α-cristobalite SiO2(101) with 4.9 single silanols per nm², band of the symmetric C-H stretch of CH3 bonded to N (4 modes per cell) at the reacting site after the step O-H* + SiMe2(NMe2)2 → O-SiMe(NMe2)2* + CH4, 1.6 nm² cell by rev-vdW-DF2 (remark: the product may have lower forms) => mean length of the stretching bonds 1.108 Å
(NH<sub>2</sub> + H)/Si(100)-(2×1) with one pair on every dimer and all pairs oriented alike along the row, band of the antisymmetric N-H stretch of NH2 bonded to Si (the higher in wavenumber of 2 such; one mode per cell) at the reacting site after the step N-H* + MoO2Cl2 → N-MoO2Cl* + HCl, 1.2 nm² supercell by r2SCAN+rVV10 (remark: the product may have lower forms) => mean length of the stretching bonds 1.012 Å, Cartesian force constant between the bond's two atoms (along the bond) 41.8 eV/Å²